Simulation summary

| Formula | Space group | Case | Functional | Remark | Result |
|---|---|---|---|---|---|
| tetragonal SnAg$_{4}$Au$_{4}$ | I4/mmm | - | MS-B86bl | - | density of electronic states g(E) within roughly 0.4 eV on either side of the Fermi level 0.283 states/eV per atom |
| trigonal Zn$_{8}$Ti$_{3}$Zr | P3m1 | $\mathrm{v_{Zn}}$ (q = 0) (site 1 of 4), 36 atoms/cell | r2SCAN+D3(BJ)-ATM | - | density of electronic states g(E) within roughly 0.4 eV on either side of the Fermi level 0.466 states/eV per atom; near-E$_{F}$ spin polarization -4.16 %; cell spin magnetic moment 16.62 μB; highest spin magnetic moment among all atomic sites 1.390 μB |
| tetragonal AlPd$_{12}$Sc$_{3}$ | P4/mmm | $\mathrm{Al_{Pd}}$ (q = 0) (site 1 of 5), 32 atoms/cell | DFT (r2SCAN) | - | density of electronic states g(E) within roughly 0.4 eV on either side of the Fermi level 0.447 states/eV per atom |
| tetragonal AuRhZr | I4mm | $\mathrm{Cu_{Rh}}$, 1 in every 9 substituted | vdW-DF3-opt1 | - | density of electronic states g(E) within roughly 0.4 eV on either side of the Fermi level 0.526 states/eV per atom |
| Zr3Co2Ga4 | P-6 | Ir substituting for Co (next to 3 Ga and 6 Zr), 1 in 6 | DFT (PBEsol) | doubtful: two programs disagree under PBEsol | density of electronic states g(E) within roughly 0.4 eV on either side of the Fermi level 0.512 states/eV per atom |
| 1T-NbS$_{2}$ | - | $\mathrm{Se_{S}}$, 1 in every 18 substituted | r2SCAN+D3(BJ) | - | density of electronic states g(E) within roughly 0.4 eV on either side of the Fermi level 0.517 states/eV per atom |
| Ga3BNAs3 | P1 | neutral H interstitial, 32-atom cell | BEEF-vdW | - | density of electronic states g(E) within roughly 0.4 eV on either side of the Fermi level 0.117 states/eV per atom |
| tetragonal Pb$_{2}$ZnRh$_{4}$Fe | P4/mmm | - | optB88-vdW | - | density of electronic states g(E) within roughly 0.4 eV on either side of the Fermi level 0.680 states/eV per atom; near-E$_{F}$ spin polarization -50.13 %; highest spin magnetic moment among all atomic sites 3.024 μB |
| tetragonal MoW$_{2}$Ta | P4/mmm | $\mathrm{Nb_{Ta}}$, 1 in every 8 substituted | vdW-DF2 | - | density of electronic states g(E) within roughly 0.4 eV on either side of the Fermi level 0.452 states/eV per atom |
| monoclinic Al$_{6}$Co$_{3}$RhRu$_{2}$ | Pm | $\mathrm{Al_{Ru}}$ (q = 0) (site 1 of 2), 36 atoms/cell | DFT (r2SCAN) | - | density of electronic states g(E) within roughly 0.4 eV on either side of the Fermi level 0.291 states/eV per atom |
| tetragonal In$_{9}$Sc$_{2}$Ca | P4/mmm | $\mathrm{H_{i}}$ (q = 0), 24 atoms/cell | r2SCAN+D3(BJ)-ATM | - | density of electronic states g(E) within roughly 0.4 eV on either side of the Fermi level 0.413 states/eV per atom |
| cubic ZnCu$_{2}$Zr | Fm-3m | $\mathrm{v_{Cu}}$ (q = 0), 32 atoms/cell | hybrid DFT (HSE06) | - | density of electronic states g(E) within roughly 0.4 eV on either side of the Fermi level 0.341 states/eV per atom |